r2SCAN run on Ge, S–Bi complex (S_Ge–Bi_Ge), at the measured lattice, charge -1, Cs symmetry, atom: the defect's S, with 2 Ge as neighbours finished: Ge–S–Ge valence angle = 135 °